First-principles data

reaction MoCl5* + SiH3* → MoCl4* + SiH3Cl* on Si-terminated hexagonal MoSi2(10-11); r2SCAN+rVV10//rev-vdW-DF2 (remark: the same calculation in rev-vdW-DF2 missed its lab check; the surface itself rearranges; close to its periodic image, so may depend on the cell's size; only an estimate, as no saddle converged); E_act vs. separately adsorbed reactants: 1.37 eV
RuO(CH₂CHCH₂)* on Ru(0001); r2SCAN+rVV10//rev-vdW-DF2 (remark: the same calculation in rev-vdW-DF2 missed its lab check); ΔEf [Ru(s), CH₄(g), H₂O(g), H₂(g) reference]: 2.78 eV